Calculated properties

| crystal | case | theory | remark | thermochemical threshold energy at 0 K [eV] |
|---|---|---|---|---|
| polar dissociation of an isolated RuHCl2 molecule to RuCl2⁺ and H⁻ by electron impact | - | CCSD(T)//ωB97X-D3(BJ) | not checked against measurements | 11.35 |
| electron-impact ion-pair formation from gas-phase YBr<sub>3</sub> giving YBr<sub>2</sub>⁺ and Br⁻ | - | r²SCAN-D4//ωB97X-D3(BJ) | not checked against measurements | 7.85 |
| electron-impact ion-pair formation from gas-phase CBr<sub>3</sub>I giving CBr<sub>3</sub>⁺ and I⁻ | - | PBE0-D3(BJ)//ωB97X-D3(BJ) | not checked against measurements | 6.42 |
| gas-phase dissociative ionization e⁻ + Si(SiMe3)Cl2 → Si(SiMe3)Cl⁺ + Cl + 2 e⁻ | - | CCSD(T)//ωB97X-D3(BJ) | not checked against measurements | 11.11 |
| I-atom loss on electron ionization of gaseous ZnHI (products: ZnH⁺ + I + 2 e⁻) | - | B2GP-PLYP-D3(BJ)//ωB97X-D3(BJ) | not checked against measurements | 11.26 |
| gas-phase dissociative ionization e⁻ + GeMe3(NEt2) → GeMe3 + NEt2⁺ (rearranged) + 2 e⁻ | - | ωB97M-V//ωB97X-D3(BJ) | not checked against measurements | 8.27 |
| gas-phase negative ion formation via e⁻ + IrOCl<sub>2</sub> → IrOCl⁻ + Cl | - | CCSD(T)//ωB97X-D3(BJ) | not checked against measurements; some of this molecule's thresholds have a large triples correction; a ground state's spin is unsure | 0.17 |
| the gas-phase ion-pair formation e⁻ + InMe2(NH2) → InMe(NH2)⁺ + CH3⁻ + e⁻ | - | PBE0-D3(BJ)//ωB97X-D3(BJ) | not checked against measurements | 8.91 |
| electron-impact dissociative attachment of IrO<sub>2</sub>(OH) gas forming IrO(OH) and O⁻ | - | ωB97M-V//ωB97X-D3(BJ) | not checked against measurements | 2.82 |
| electron-impact dissociative attachment of CoCl<sub>2</sub>Br gas forming CoClBr and Cl⁻ | - | PBE0-D3(BJ)//ωB97X-D3(BJ) | not checked against measurements | -1.55 |
| electron-impact ion-pair formation from gas-phase BiF<sub>5</sub> giving BiF<sub>4</sub>⁺ and F⁻ | - | r²SCAN-D4//ωB97X-D3(BJ) | not checked against measurements | 10.61 |
| the gas-phase dissociative electron attachment e⁻ + MoI3 → MoI2⁻ + I | - | ωB97M-V//ωB97X-D3(BJ) | not checked against measurements | -0.51 |
| the gas-phase dissociative ionization e⁻ + VF5 → VF4⁺ + F + 2 e⁻ | - | B2GP-PLYP-D3(BJ)//ωB97X-D3(BJ) | not checked against measurements | 13.04 |
| gas-phase ion-pair formation e⁻ + In(allyl)Me2 → In(allyl)Me⁺ + CH3⁻ + e⁻ | - | B2GP-PLYP-D3(BJ)//ωB97X-D3(BJ) | not checked against measurements | 8.48 |
| production of PF<sub>3</sub>⁻ plus RhH by dissociative attachment of a free electron to vapor-phase RhH(PF<sub>3</sub>) | - | PBE0-D3(BJ)//ωB97X-D3(BJ) | not checked against measurements | 2.24 |
| gas-phase dissociative ionization e⁻ + Se(OMe)2 → Se(OMe)⁺ + OCH3 + 2 e⁻ | - | r²SCAN-D4//ωB97X-D3(BJ) | not checked against measurements | 10.89 |
| AsH<sub>3</sub>⁺ + GaH<sub>2</sub> + 2e⁻ fragmentation channel of gas-phase GaH<sub>2</sub>(AsH<sub>3</sub>) under electron impact | - | CCSD(T)//ωB97X-D3(BJ) | not checked against measurements | 10.03 |
| fragmentation of an isolated TiCl<sub>3</sub>(NC<sub>4</sub>H<sub>8</sub>) molecule into TiCl<sub>3</sub>⁻ and NC<sub>4</sub>H<sub>8</sub> upon electron attachment | ligand: pyrrolidino | r²SCAN-D4//ωB97X-D3(BJ) | not checked against measurements | 1.34 |
| gas-phase dissociative ionization e⁻ + B(vinyl)2 → B(vinyl) + C2H3⁺ + 2 e⁻ | - | r²SCAN-D4//ωB97X-D3(BJ) | not checked against measurements | 13.25 |
| gas-phase dissociative electron attachment e⁻ + GeH2(py) → GeH(py)⁻ + H | py: pyridine | PBE0-D3(BJ)//ωB97X-D3(BJ) | not checked against measurements | 1.98 |
| electron-induced dipolar dissociation of gaseous C<sub>2</sub>F<sub>3</sub>I into F⁻ and rearranged CFICF⁺ | parent molecule: trifluoroiodoethylene | CCSD(T)//ωB97X-D3(BJ) | not checked against measurements | 10.99 |
| the gas-phase ion-pair formation e⁻ + InMe(NMe2) → InMe⁺ + NMe2⁻ + e⁻ | - | CCSD(T)//ωB97X-D3(BJ) | not checked against measurements | 7.99 |
| Cl-atom loss on electron ionization of gaseous AlH<sub>2</sub>Cl (products: AlH<sub>2</sub>⁺ + Cl + 2 e⁻) | - | r²SCAN-D4//ωB97X-D3(BJ) | not checked against measurements | 12.34 |
| gas-phase ion-pair formation e⁻ + YMe → Y⁺ + CH3⁻ + e⁻ | - | CCSD(T)//ωB97X-D3(BJ) | not checked against measurements; a ground state's spin is unsure | 8.94 |
| gas-phase dissociative electron attachment e⁻ + Ru(MeCp)(dmpd) → Ru(dmpd) + MeCp⁻ | dmpd: 2,4-dimethylpentadienyl | PBE0-D3(BJ)//ωB97X-D3(BJ) | not checked against measurements | 3.67 |
| electron-impact ion-pair formation from gas-phase SiFClBr giving SiClBr⁺ and F⁻ | - | PBE0-D3(BJ)//ωB97X-D3(BJ) | not checked against measurements | 10.69 |
| the gas-phase ion-pair formation e⁻ + Ga(acac) → Ga⁺ + acac⁻ + e⁻ | acac: acetylacetonato | PBE0-D3(BJ)//ωB97X-D3(BJ) | not checked against measurements | 7.60 |
| In(NCO)⁺ + NCO + 2e⁻ channel in electron ionization of gas-phase In(NCO)<sub>2</sub> | - | r²SCAN-D4//ωB97X-D3(BJ) | not checked against measurements | 11.17 |
| Cl-atom loss on electron ionization of gaseous WF<sub>2</sub>Cl (products: WF<sub>2</sub>⁺ + Cl + 2 e⁻) | - | PBE0-D3(BJ)//ωB97X-D3(BJ) | not checked against measurements | 12.58 |
| gas-phase dissociative electron attachment e⁻ + BHMeCl → BHMe + Cl⁻ | - | B2GP-PLYP-D3(BJ)//ωB97X-D3(BJ) | not checked against measurements | 1.77 |
| the gas-phase dissociative ionization e⁻ + VO(OiPr)3 → VO(OiPr)2⁺ + OiPr + 2 e⁻ | - | ωB97M-V//ωB97X-D3(BJ) | not checked against measurements | 11.52 |
| the gas-phase dissociative ionization e⁻ + MeSO3H → CH2SO2OH + H⁺ + 2 e⁻ | parent molecule: methanesulfonic acid | CCSD(T)//ωB97X-D3(BJ) | not checked against measurements | 18.05 |